* SrNb8O14 [Pbam], temperature: 600: r²SCAN LTC in the direction of easiest heat flow at 600 K from the phonon Boltzmann equation at the r2SCAN level 2.75 W/mK, directionally averaged lattice thermal conductivity κ_l at 600 K for a monoisotopic composition (Peierls–Boltzmann equation, r2SCAN) 2.10 W/mK, relative weight of four-phonon processes in the scattering of heat-conducting phonons at 600 K (r2SCAN Boltzmann transport) 15.8 %, Λ at κ_cum/κ_L = 0.5 (r2SCAN phonon BTE, 600 K) 9.2 nm, κ_ph,a (600 K, r2SCAN BTE) 1.76 W/mK, b-axis lattice thermal conductivity at 600 K from the Boltzmann transport equation with r2SCAN 1.73 W/mK
* SrMgCoN2 [C2/m], temperature: 600: r²SCAN (remark: without scattering by spins) LTC in the direction of easiest heat flow at 600 K from the phonon Boltzmann equation at the r2SCAN level 4.61 W/mK, directionally averaged lattice thermal conductivity κ_l at 600 K for a monoisotopic composition (Peierls–Boltzmann equation, r2SCAN) 3.79 W/mK, κ_ph,a (600 K, r2SCAN BTE) 3.23 W/mK, b-axis lattice thermal conductivity at 600 K from the Boltzmann transport equation with r2SCAN 3.64 W/mK, κ_ph ∥ c (600 K, BTE, r2SCAN) 3.46 W/mK
* SrCa4O5 [C2/m]: r²SCAN LTC in the direction of easiest heat flow at 600 K from the phonon Boltzmann equation at the r2SCAN level 4.58 W/mK
* Ga2Si2O7 [P21/c]: r²SCAN LTC in the direction of easiest heat flow at 600 K from the phonon Boltzmann equation at the r2SCAN level 5.57 W/mK
* cubic La2O3 [Ia-3], temperature: 600: r²SCAN LTC in the direction of easiest heat flow at 600 K from the phonon Boltzmann equation at the r2SCAN level 3.42 W/mK, directionally averaged lattice thermal conductivity κ_l at 600 K for a monoisotopic composition (Peierls–Boltzmann equation, r2SCAN) 3.43 W/mK, relative weight of four-phonon processes in the scattering of heat-conducting phonons at 600 K (r2SCAN Boltzmann transport) 5.5 %, Λ at κ_cum/κ_L = 0.5 (r2SCAN phonon BTE, 600 K) 43.9 nm, κ_ph,a (600 K, r2SCAN BTE) 3.42 W/mK, b-axis lattice thermal conductivity at 600 K from the Boltzmann transport equation with r2SCAN 3.42 W/mK
* ZrGe2O6 [P42/mnm], temperature: 600: r²SCAN LTC in the direction of easiest heat flow at 600 K from the phonon Boltzmann equation at the r2SCAN level 5.83 W/mK, directionally averaged lattice thermal conductivity κ_l at 600 K for a monoisotopic composition (Peierls–Boltzmann equation, r2SCAN) 5.09 W/mK, relative weight of four-phonon processes in the scattering of heat-conducting phonons at 600 K (r2SCAN Boltzmann transport) 7.6 %, Λ at κ_cum/κ_L = 0.5 (r2SCAN phonon BTE, 600 K) 5.6 nm, κ_ph,a (600 K, r2SCAN BTE) 4.65 W/mK, b-axis lattice thermal conductivity at 600 K from the Boltzmann transport equation with r2SCAN 4.65 W/mK
* defect chalcopyrite ZnGa2Te4 [I-4], temperature: 600: r2SCAN+rVV10 LTC in the direction of easiest heat flow at 600 K from the phonon Boltzmann equation at the r2SCAN level 2.81 W/mK, directionally averaged lattice thermal conductivity κ_l at 600 K for a monoisotopic composition (Peierls–Boltzmann equation, r2SCAN) 2.66 W/mK, relative weight of four-phonon processes in the scattering of heat-conducting phonons at 600 K (r2SCAN Boltzmann transport) 14.5 %, Λ at κ_cum/κ_L = 0.5 (r2SCAN phonon BTE, 600 K) 43.0 nm, κ_ph,a (600 K, r2SCAN BTE) 2.55 W/mK, b-axis lattice thermal conductivity at 600 K from the Boltzmann transport equation with r2SCAN 2.55 W/mK
* Y4Al4O11 [P1]: r²SCAN LTC in the direction of easiest heat flow at 600 K from the phonon Boltzmann equation at the r2SCAN level 5.25 W/mK
* CaZrO3 (calcium zirconium trioxide) [R3c]: r²SCAN LTC in the direction of easiest heat flow at 600 K from the phonon Boltzmann equation at the r2SCAN level 4.47 W/mK